Formula; Case; Theory; Remark; Mean electronic dielectric constant
Mg-Nb co-doped m-HfO2 (P21/c), 3.12 cat% Mg and 6.25 cat% Nb; fully relaxed Hf29Nb2MgO64 supercell, one special quasi-random structure; DFT-HSE06; not checked against measurements; 4.33
HfO2 (polar orthorhombic, No. 29) doped with Si and Ce on 3.12% and 3.12% of the cation sites respectively; fully relaxed Hf30SiCeO64 supercell, one special quasi-random structure; DFT-PBEsol; not checked against measurements; 5.19
La-V co-doped m-HfO2 (P21/c), 9.38 cat% La and 9.38 cat% V; fully relaxed Hf26La3V3O64 supercell, one special quasi-random structure; r²SCAN+rVV10; not checked against measurements; 4.92
m-ZrO2 (space group P21/c) with substitutional Al at 3.12% of cation sites and H at 1.56% of anion sites; fully relaxed Zr31AlO63H supercell, one special quasi-random structure; DFT-HSE06; not checked against measurements; 4.48
tetragonal (P42/nmc) Hf0.25Zr0.75O2 with Ba on 3.12% of the cation sites and compensating vacancies on 1.56% of the O sites; stress-free, one quasi-random Zr24Hf7BaO63 cell; DFT-r2SCAN; "not checked against measurements; the tetragonal cell is distorted, and is tetragonal only on average"; 4.95
tetragonal (P42/nmc) Hf0.75Zr0.25O2 doped with 3.12 at.% Ge (cation basis); fully relaxed Hf23Zr8GeO64 supercell, one special quasi-random structure; DFT-r2SCAN; not checked against measurements; 4.80
tetragonal (P42/nmc) ZrO2 doped with Mg on 3.12% of the cation sites, with compensating vacancies on 1.56% and uncompensated vacancies on 3.12% of the O sites; fully relaxed Zr31MgO61 supercell, one special quasi-random structure; r²SCAN+rVV10; not checked against measurements; 5.52
monoclinic Hf0.75Zr0.25O2, space group P21/c, with Si substituted on 3.12% of the cation sublattice; fully relaxed Hf23Zr8SiO64 supercell, one special quasi-random structure; DFT (LDA); not checked against measurements; 5.03
HfO2 (polar orthorhombic, No. 29) doped with La and Mo on 12.5% and 6.25% of the cation sites respectively; fully relaxed Hf26La4Mo2O64 supercell, one special quasi-random structure; DFT-HSE06; not checked against measurements; 4.48
tetragonal (P42/nmc) ZrO2 with Se on 3.12% of the anion sites; Zr32O62Se2 cell at its equilibrium lattice parameters; DFT-HSE06; "not checked against measurements; the tetragonal cell is distorted, and is tetragonal only on average; the cell is held, and may deform if free"; 4.86